{"formula": "N on Si's site near the interface of pseudomorphic Si0.75Ge0.25 on Si(001)", "case": "0.3 Å into the Si from interface 1", "xc": "HISS", "remark": "one site in one model; shallow levels aren't counted", "q(E_F = E_VBM), Si₀.₇₅Ge₀.₂₅ [e]": 1, "stable charge q at the Si₀.₇₅Ge₀.₂₅ conduction-band edge Fermi level position [e]": -1}
{"formula": "vacancy on the Si site near the interface of HfO₂/SiO₂ on Si₀.₇₅Ge₀.₂₅(001) pseudomorphic to Si", "case": "3.1 Å into the Si0.75Ge0.25 from interface 1, the upper (001) face of Si0.75Ge0.25 against SiO2", "xc": "TASK", "remark": "one site in one model; shallow levels aren't counted; the defect moves or rebonds away from this site", "q(E_F = E_VBM), Si₀.₇₅Ge₀.₂₅ [e]": 0.00, "stable charge q at the Si₀.₇₅Ge₀.₂₅ conduction-band edge Fermi level position [e]": -2}
{"formula": "ordinary Si-Si bond with an additional nitrogen atom close to the interface between SiO₂ and Si₀.₇₅Ge₀.₂₅(001) coherently strained to Si", "case": "1.6 Å into the Si0.75Ge0.25 from interface 1", "xc": "TASK", "remark": "one site in one model; shallow levels aren't counted; the defect moves or rebonds away from this site; its rebonding leaves an atom further out short of a bond", "q(E_F = E_VBM), Si₀.₇₅Ge₀.₂₅ [e]": 1, "stable charge q at the Si₀.₇₅Ge₀.₂₅ conduction-band edge Fermi level position [e]": -1}